Cd2HgTe3 (space group #31)
functional: r²SCAN
volume: 35 Å³/atom

ScZrZn2 (space group #63)
functional: PET-OMAD-S (machine-learned potential)
volume: 18 Å³/atom

Ti3MnCr4 (space group #229)
functional: GGA-PBEsol
volume: 13 Å³/atom

LiCaCoH6 (space group #216)
functional: HSE
volume: 9 Å³/atom

Hf2TiSiGe (space group #26)
functional: GGA-PBEsol
volume: 17 Å³/atom

CsRbCa2H6 (space group #225)
functional: LDA
volume: 17 Å³/atom

Ta2WC3 (space group I4/mmm)
functional: r2SCAN+rVV10
volume: 11 Å³/atom

Y2CuZn4Ga3 (space group #115)
functional: GGA-PBEsol
volume: 17 Å³/atom

La2PtGa (space group #11)
functional: MACE-MPA-0 (machine-learned potential)
volume: 27 Å³/atom

Sc2BiS (space group #59)
functional: PET-OMAD-S (machine-learned potential)
volume: 22 Å³/atom

La2Ta4Si3GeC2 (space group #107)
functional: r²SCAN
volume: 18 Å³/atom

TiIr8 (space group #139)
functional: PET-OMat-S (machine-learned potential)
volume: 15 Å³/atom

LaBi3In4O12 (space group Pm)
functional: GGA-PBEsol
volume: 14 Å³/atom

MgSc5Cu4Ni2 (space group #8)
functional: GGA-PBEsol
volume: 16 Å³/atom

CsHg (space group #2)
functional: GGA-PBEsol
volume: 46 Å³/atom

Bi2ScAlO6 (space group R3)
functional: GGA-PBEsol
volume: 12 Å³/atom